Calculated properties

crystal & system & method & remark & enthalpy change from the free reactants at 298 K [kJ mol⁻¹] \\
\hline
WCl₄···SiCl₄ product complex formed by gas-phase abstraction from WCl₅ by SiCl₃ & spin multiplicity 3 & ωB97M-V//ωB97X-D3(BJ) & not checked against measurements; strong spin-orbit coupling is left out & -231.9 \\